We ran HSE06 ΔSCF on r²SCAN+rVV10 geometries on a C atom (in C6H6N; bonded to 2 C and N) of reacted aniline (split into C7H9N (with CH3 from the slab, with no bond to the surface) and H (on O)) on α-cristobalite SiO2(101) with 4.9 OCH3 per nm² (coverage 0.61 per nm²) (remark: its lab check passed, but had no case like this; other products may be lower) and found that its C 1s binding energy (referenced to the vacuum level of the adsorbate-free surface, calibrated to one measured line) is 290.40 eV.

When a C atom (bonded to H and 2 O) of intact adsorbed HCOOH on amorphous HfO2 with 6.7 F atoms/nm² (adsorption density 0.84 nm⁻²) is calculated with HSE06 ΔSCF on r²SCAN+rVV10 geometries (remark: its lab check passed, but had no case like this; one small patch, and a learned potential made the glass; the surface is metastable, as it has a lower form; at best metastable, as a reacted form is lower; a bond of the surface opens; less sure, as electrons probably drifted into a level that the hole pulls down), the C 1s binding energy (referenced to the vacuum level of the adsorbate-free surface, calibrated to one measured line) is 295.45 eV.

We ran PBEsol ΔSCF on r²SCAN+rVV10 geometries on a C atom (in C2H6N; bonded to 3 H and N; C-N 1.46 Å) of the adsorbed product of the step Ti(NMe2)4 → Ti(NMe2)3* + NMe2* on bare AlN(10-10) (coverage 1.08 per nm²) (remark: its lab check passed, but had no case like this; the product may have lower forms) and found that its C 1s binding energy (referenced to the vacuum level of the adsorbate-free surface, calibrated to one measured line) is 289.94 eV.

When a C atom (in C6H7; bonded to H and 2 C, and to Al of the surface; one of 4 alike) of reacted Pt(MeCp)Me3 (split into C3H9Pt (on Al) and C6H7 (on Al)) on bare Al(111) (coverage 0.91 per nm²) is calculated with RPBE ΔSCF on r²SCAN+rVV10 geometries (remark: its lab check passed, but had no case like this; other products may be lower), the binding energy of the C 1s photoemission line (zero at the Fermi level, calibrated using one measured line) is 284.86 eV.

When a C atom (in CH2AlCl; bonded to 2 H and Al, and to C of the surface) of reacted AlMe2Cl (split into CH2AlCl (on C), CH3 (on C) and H (on C)) on bare diamond(100) with an (2×1) reconstruction of symmetric dimers (adsorption density 0.99 nm⁻²) is calculated with PBEsol ΔSCF on r²SCAN+rVV10 geometries (remark: its lab check passed, but had no case like this; other products may be lower), the C 1s binding energy (referenced to the vacuum level of the adsorbate-free surface, calibrated to one measured line) is 289.38 eV and the C 1s relative binding energy (substrate line set to zero) is -1.68 eV.

We ran r²SCAN ΔSCF on r²SCAN+rVV10 geometries on a C atom (bonded to 3 H and N; one of 4 alike) of intact adsorbed SiH2(NMe2)2 on p(2×2)-O/Ir(111) (0.25 ML, fcc hollow) (adsorption density 0.98 nm⁻²) (remark: its lab check passed, but had no case like this; at best metastable, as a reacted form is lower) and found that its binding energy of the C 1s photoemission line (zero at the Fermi level, calibrated using one measured line) is 285.27 eV.

We ran r²SCAN ΔSCF on r²SCAN+rVV10 geometries on a C atom (bonded to 2 H, O and C) of intact adsorbed EtOH on bare Pt(111) (coverage 0.94 per nm²) and found that its binding energy of the C 1s photoemission line (zero at the Fermi level, calibrated using one measured line) is 285.73 eV.

When a C atom (bonded to 3 H and Si) of intact adsorbed SiMe(OMe)3 on clean (111) surface of copper (adsorption density 1.14 nm⁻²) is calculated with RPBE ΔSCF on r²SCAN+rVV10 geometries (remark: its lab check passed, but had no case like this; the hole is probably overscreened in this small cell), the binding energy of the C 1s photoemission line (zero at the Fermi level, calibrated using one measured line) is 285.24 eV.

When a C atom (in C12H33N4Zr; bonded to 2 H, N and C; C-N 1.45 Å, C-C 1.52 Å; one of 3 alike) of reacted Zr(NEtMe)4 (turned into C12H33N4Zr (with H from the slab, on O)) on β-Si3N4(0001) (6.0 OH/nm², 6.0 NH/nm²) (adsorption density 0.67 nm⁻²) is calculated with PBEsol ΔSCF on r²SCAN+rVV10 geometries (remark: its lab check passed, but had no case like this; the surface is metastable, as it has a lower form; other products may be lower), the C 1s binding energy (referenced to the vacuum level of the adsorbate-free surface, calibrated to one measured line) is 290.61 eV.

When a C atom (in C8H21N2Si; bonded to 3 H and C; one of 5 alike) of reacted SiH2(NHtBu)2 (split into C8H21N2Si (on Cu and O) and OH (with O from the slab, with no bond to the surface)) on pristine Cu2O(111) (adsorption density 0.81 nm⁻²) is calculated with PBEsol ΔSCF on r²SCAN+rVV10 geometries (remark: its lab check passed, but had no case like this; another termination may be more stable; the surface is metastable, as it has a lower form; includes a rearrangement of the slab; other products may be lower), the C 1s binding energy (referenced to the vacuum level of the adsorbate-free surface, calibrated to one measured line) is 289.69 eV.

We ran r²SCAN ΔSCF on r²SCAN+rVV10 geometries on a C atom (in C2H5; bonded to 3 H and C) of reacted GaEt3 (split into C4H10Ga (on O) and C2H5 (on Ga)) on clean (010) surface of β-Ga2O3 (adsorption density 0.73 nm⁻²) (remark: its lab check passed, but had no case like this; the surface is metastable, as it has a lower form; other products may be lower) and found that its C 1s binding energy (referenced to the vacuum level of the adsorbate-free surface, calibrated to one measured line) is 290.51 eV.

We ran HSE06 ΔSCF on r²SCAN+rVV10 geometries on a C atom (in C6H18N3Ti; bonded to 3 H and N; one of 6 alike) of the adsorbed product of the step O-H* + Ti(NMe2)4 → O-Ti(NMe2)3* + HNMe2 on OH-terminated bixbyite Y2O3(111) with a bridging OH density of 3.1 nm⁻² (adsorption density 0.52 nm⁻²) (remark: its lab check passed, but had no case like this; the product may have lower forms) and found that its C 1s binding energy (referenced to the vacuum level of the adsorbate-free surface, calibrated to one measured line) is 289.85 eV.